DFT results

| Formula | Functional | Nearest-neighbor distance from adsorbate Al to surface Al [angstrom] |
|---|---|---|
| atomic Al adsorbed on Al-terminated Al3Ta(110) | rev-vdW-DF2 | 2.67 |